Computed values

* reaction SiH2Cl2* → SiH2Cl* + Cl* on Ni/Si-terminated NiSi(111) precovered with 1.9 acac per nm², 1.54 nm² cell, acac: acetylacetonate: rev-vdW-DF2 (remark: this method missed its lab check on clean surfaces' barriers) energy barrier for the surface reaction from the adsorbed initial state 0.12 eV, activation energy of the reverse reaction from the separately adsorbed products 1.13 eV, TS energy vs. gas-phase reactant -0.39 eV
* gallium phosphide, B substituting for Ga, N_defect = 1E+20 cm-3, zero defect charge: HSE06 (partly with r2SCAN force constants) + T-matrix and Boltzmann transport (remark: the same calculation in r2SCAN missed its lab check) mean phonon-defect scattering rate at 0.5 THz (mass perturbation only) 0.0062 ns⁻¹, mean phonon-defect scattering rate at 1 THz (mass perturbation only) 0.10 ns⁻¹, mean phonon-defect scattering rate at 1.5 THz (mass perturbation only) 0.54 ns⁻¹, mean phonon-defect scattering rate at 2 THz (mass perturbation only) 1.9 ns⁻¹, mean phonon-defect scattering rate at 3 THz (mass perturbation only) 15 ns⁻¹